According to r2SCAN meta-GGA, the neutral V(Bi) defect in Bi2F2OSr2Ti2 in I4/mmm, tetragonal (Bi-rich conditions) has an energy of formation of 2.30 eV.